First-principles data

We ran GGA-PBE on orthorhombic CuHg<sub>4</sub>Te<sub>5</sub> in Imm2 (NSP calculation) and found that its D<sub>calc</sub> is 7.34 g/cm3, its atomisation energy per atom is 1.76 eV atom⁻¹ and its density of states at the Fermi energy is 0.37 per eV per atom. When Rh2BeSi in P4/mmm is calculated with r²SCAN, the D<sub>calc</sub> is 8.72 g/cm3, the ΔE vs. competing phases is 87 meV atom⁻¹, the atomisation energy per atom is 5.61 eV atom⁻¹ and the density of states at the Fermi energy is 0.31 per eV per atom. When tetragonal UCoGa<sub>5</sub> in P4/mmm is calculated with r²SCAN, the D<sub>calc</sub> is 8.93 g/cm3, the ΔE vs. competing phases is -30 meV atom⁻¹, the atomisation energy per atom is 3.86 eV atom⁻¹ and the density of states at the Fermi energy is 0.46 per eV per atom. In the lab, it shows a density of 8.88 g/cm³ (HoGa5Co type, single crystal, X-ray density, X-ray diffraction). When orthorhombic BC<sub>2</sub>N in Amm2 is calculated with r²SCAN+rVV10, the D<sub>calc</sub> is 2.30 g/cm3, the ΔE vs. competing phases is 246 meV atom⁻¹ and the atomisation energy per atom is 7.08 eV atom⁻¹. When KCuZrS3 in Cmcm is calculated with r²SCAN, the D<sub>calc</sub> is 3.71 g/cm3 and the atomisation energy per atom is 4.71 eV atom⁻¹. When RhZnGe in Pnma is calculated with r²SCAN, the D<sub>calc</sub> is 9.03 g/cm3, the atomisation energy per atom is 3.99 eV atom⁻¹ and the density of states at the Fermi energy is 0.206 per eV per atom. We ran r²SCAN+rVV10 on Ba2SrPt in P3m1 and found that its D<sub>calc</sub> is 4.95 g/cm3, its ΔE vs. competing phases is 39 meV atom⁻¹, its atomisation energy per atom is 3.59 eV atom⁻¹ and its density of states at the Fermi energy is 0.62 per eV per atom. We ran r²SCAN on hexagonal Ti<sub>3</sub>CuC<sub>2</sub> in P6<sub>3</sub>/mmc and found that its D<sub>calc</sub> is 5.32 g/cm3, its ΔE vs. competing phases is 94 meV atom⁻¹, its atomisation energy per atom is 6.19 eV atom⁻¹ and its density of states at the Fermi energy is 0.61 per eV per atom. We ran r²SCAN+rVV10 on PbMgF6 in R-3 and found that its D<sub>calc</sub> is 5.47 g/cm3, its ΔE vs. competing phases is -23 meV atom⁻¹ and its atomisation energy per atom is 4.07 eV atom⁻¹. We ran r²SCAN on hexagonal RbBeBO<sub>3</sub> in P-6 and found that its D<sub>calc</sub> is 3.06 g/cm3 and its atomisation energy per atom is 5.78 eV atom⁻¹. We ran r²SCAN on hexagonal LaPtTl in P-62m and found that its D<sub>calc</sub> is 12.14 g/cm3, its ΔE vs. competing phases is -18 meV atom⁻¹, its atomisation energy per atom is 4.83 eV atom⁻¹ and its density of states at the Fermi energy is 0.68 per eV per atom. We ran GGA-PBEsol on SmIr2Si2 in I4/mmm and found that its D<sub>calc</sub> is 11.91 g/cm3 and its density of states at the Fermi energy is 0.41 per eV per atom. When Cs6LaSc(AsO4)4 in P2/c is calculated with r²SCAN, the D<sub>calc</sub> is 4.77 g/cm3, the ΔE vs. competing phases is 9 meV atom⁻¹ and the atomisation energy per atom is 4.63 eV atom⁻¹. We ran r²SCAN on trigonal Li<sub>2</sub>Lu<sub>2</sub>Cu<sub>2</sub>P<sub>3</sub> in P-3m1 and found that its D<sub>calc</sub> is 6.94 g/cm3, its ΔE vs. competing phases is 134 meV atom⁻¹, its atomisation energy per atom is 4.25 eV atom⁻¹ and its density of states at the Fermi energy is 0.15 per eV per atom. We ran r²SCAN on rhombohedral Hf<sub>6</sub>Hg<sub>4</sub>C<sub>5</sub> in R-3m and found that its D<sub>calc</sub> is 13.56 g/cm3, its ΔE vs. competing phases is 16 meV atom⁻¹, its atomisation energy per atom is 5.97 eV atom⁻¹ and its density of states at the Fermi energy is 0.24 per eV per atom. When tetragonal PrNiSi in I4<sub>1</sub>md is calculated with r²SCAN, the D<sub>calc</sub> is 6.37 g/cm3, the ΔE vs. competing phases is -12 meV atom⁻¹ and the density of states at the Fermi energy is 0.78 per eV per atom. When orthorhombic ThTeO<sub>4</sub> in Pbcn is calculated with r²SCAN+D4, the D<sub>calc</sub> is 8.47 g/cm3. We ran r²SCAN on rhombohedral Rh<sub>3</sub>Sb<sub>2</sub>Te<sub>6</sub> in R-3 and found that its D<sub>calc</sub> is 7.95 g/cm3, its ΔE vs. competing phases is 68 meV atom⁻¹, its atomisation energy per atom is 3.56 eV atom⁻¹ and its density of states at the Fermi energy is 0.74 per eV per atom. When trigonal PdSn<sub>17</sub>Se<sub>36</sub> in P-3m1 is calculated with r²SCAN+rVV10, the D<sub>calc</sub> is 5.86 g/cm3, the ΔE vs. competing phases is 0 meV atom⁻¹ and the atomisation energy per atom is 3.41 eV atom⁻¹. We ran r²SCAN+rVV10 on trigonal CdSb<sub>2</sub>O<sub>6</sub> in P-31m and found that its D<sub>calc</sub> is 6.57 g/cm3, its ΔE vs. competing phases is 6 meV atom⁻¹ and its atomisation energy per atom is 4.27 eV atom⁻¹. We ran r²SCAN+rVV10 on monoclinic TaOI<sub>2</sub> in C2/m and found that its D<sub>calc</sub> is 6.97 g/cm3, its ΔE vs. competing phases is -17 meV atom⁻¹ and its atomisation energy per atom is 5.00 eV atom⁻¹. When V2WO8 in Cm is calculated with r²SCAN, the D<sub>calc</sub> is 4.81 g/cm3 and the atomisation energy per atom is 6.03 eV atom⁻¹. We ran r²SCAN on CsLi2(OH)3 in P21/m and found that its D<sub>calc</sub> is 3.22 g/cm3, its ΔE vs. competing phases is -22 meV atom⁻¹ and its atomisation energy per atom is 3.74 eV atom⁻¹. We ran r²SCAN on rhombohedral Ba<sub>4</sub>Sr<sub>2</sub>Al<sub>9</sub> in R-3m and found that its D<sub>calc</sub> is 3.74 g/cm3, its ΔE vs. competing phases is 16 meV atom⁻¹, its atomisation energy per atom is 3.22 eV atom⁻¹ and its density of states at the Fermi energy is 0.51 per eV per atom.